DFT-r2SCAN predicts that Ge on the C site (GeC) (site 5 of 6) in trigonal HfTa₂Nb₃C₆ (P3m1) (1 in every 24 substituted) has a cell length a of 3.206 Å, a cell parameter along the c axis of 15.72 Å, a ⟨d⟩ from the doped site to its 6 NNs of 2.466 Å and a per-atom volume change ΔV/V0 of 2.398 %.

DFT-r2SCAN gives As on the Fe site (AsFe) in rhombohedral bismuth ferrite (1 in every 8 substituted) a cell length a of 5.599 Å, a cell parameter along the c axis of 14.23 Å, a ⟨d⟩ from the doped site to its 6 NNs of 2.179 Å and a per-atom volume change ΔV/V0 of 3.410 %.